First-principles data

Bi2BaO4 (R-3m), 2D sheet, 1 layer thick | HSE06+D3 | cleavage energy: 0.21 J/m²
MoSnPtS6 (P312), 2D sheet, 2-layer stack | rVV10 | cleavage energy: 0.36 J/m²
HfZrS2Se2 (C2/m), sheet, 3 layers | r2SCAN+rVV10 | cleavage energy: 0.31 J/m²
Sn2MgO3 (Pmmn), 2D sheet, 2-layer stack | r2SCAN+D3(BJ) | cleavage energy: 0.42 J/m²